First-principles data

MnFe2Pt [I-4m2], on the lattice of MoFe2Pt by PBEsol -> mean NN distance 2.609 angstrom, mean Mn-site bond distance (CN = 12) 2.631 angstrom
CaZnO2 [Pmmn], +2.4% biaxial strain in the (001) plane, other dimensions held by PBEsol -> mean NN distance 2.195 angstrom, minimum first-shell distance around Zn 2.124 angstrom, largest Zn–ligand distance in the first coordination shell 2.387 angstrom
TiCoIrAl [P4₂22, tetragonal], on the lattice of TiCoNiAl by r2SCAN -> mean NN distance 2.509 angstrom, mean Ir-site bond distance (CN = 14) 2.690 angstrom
Mn₄Pd₃Ni [I4/mmm, tetragonal], on the lattice of Mn4Co3Ni by PBEsol -> mean NN distance 2.432 angstrom, mean Pd-site bond distance (CN = 8) 2.461 angstrom